## e + InCl(OH₂) → Cl + In(OH₂)+ + 2e (dissociative ionization, gas phase)
ωB97M-V//ωB97X-D3(BJ) results
remark: not checked against measurements
minimum energy thermochemically required for the reaction at 0 K: 9.66 eV

## electron-impact fragmentation of FeF(CO) gas into the cation Fe(CO)⁺ and the atomic anion F⁻
CCSD(T)//ωB97X-D3(BJ) results
remark: not checked against measurements
minimum energy thermochemically required for the reaction at 0 K: 9.19 eV

## gas-phase dissociative electron attachment e⁻ + HfCp2(OH)2 → HfCp2(OH) + OH⁻
B2GP-PLYP-D3(BJ)//ωB97X-D3(BJ) results
remark: not checked against measurements
minimum energy thermochemically required for the reaction at 0 K: 3.13 eV

## gas-phase dissociative ionization e⁻ + Mg(NH2)(OiPr) → Mg(NH2)⁺ + OiPr + 2 e⁻
CCSD(T)//ωB97X-D3(BJ) results
remark: not checked against measurements
minimum energy thermochemically required for the reaction at 0 K: 11.39 eV

## electron-impact fragmentation of TiCl₃(NH₂) gas into the cation TiCl₂(NH₂)⁺ and the atomic anion Cl⁻
PBE0-D3(BJ)//ωB97X-D3(BJ) results
remark: not checked against measurements
minimum energy thermochemically required for the reaction at 0 K: 8.53 eV

## the gas-phase dissociative ionization e⁻ + TeHBr → TeBr + H⁺ + 2 e⁻
PBE0-D3(BJ)//ωB97X-D3(BJ) results
remark: not checked against measurements
minimum energy thermochemically required for the reaction at 0 K: 16.11 eV

## e + RuOF₃ → F + RuOF₂+ + 2e (dissociative ionization, gas phase)
B2GP-PLYP-D3(BJ)//ωB97X-D3(BJ) results
remark: not checked against measurements; a ground state's spin is unsure
minimum energy thermochemically required for the reaction at 0 K: 13.78 eV

## gas-phase ion-pair formation e⁻ + TiF4(OMe2) → TiF4⁻ + Me2O⁺ + e⁻
r2SCAN-D4//ωB97X-D3(BJ) results
remark: not checked against measurements
minimum energy thermochemically required for the reaction at 0 K: 8.96 eV

## gas-phase dissociative ionization e⁻ + ZnMe(tBu) → ZnMe⁺ + tBu + 2 e⁻
B2GP-PLYP-D3(BJ)//ωB97X-D3(BJ) results
remark: not checked against measurements
minimum energy thermochemically required for the reaction at 0 K: 9.77 eV

## the gas-phase ion-pair formation e⁻ + [LiCl]2 → LiCl⁺ + LiCl⁻ + e⁻
r2SCAN-D4//ωB97X-D3(BJ) results
remark: not checked against measurements
minimum energy thermochemically required for the reaction at 0 K: 11.17 eV

## the gas-phase dissociative electron attachment e⁻ + Bi(vinyl)3 → Bi(vinyl)2⁻ + C2H3
r2SCAN-D4//ωB97X-D3(BJ) results
remark: not checked against measurements
minimum energy thermochemically required for the reaction at 0 K: 0.88 eV

## ReF + F⁺ + 2e⁻ channel in the electron ionization of gas-phase ReF₂
ωB97M-V//ωB97X-D3(BJ) results
remark: not checked against measurements; a ground state's spin is unsure
minimum energy thermochemically required for the reaction at 0 K: 22.55 eV